Calculated properties

We ran r2SCAN+rVV10 on an I atom (bonded to Hf, and to Si of the surface) of intact adsorbed HfI4 on bare NiSi(010), in the setting Pnma, whose b is the shortest axis (coverage 0.89 per nm²) (remark: the thin slab distorts; the surface is metastable, as it has a lower form; partly dissociated, with a bond stretched by over 18%; at best metastable, as a reacted form is lower) and found that its bond length I-Hf is 3.21 Å, its bond length I-Si (to the surface) is 2.64 Å and its height above the adsorbate-free surface's top heavy atom is 2.3 Å.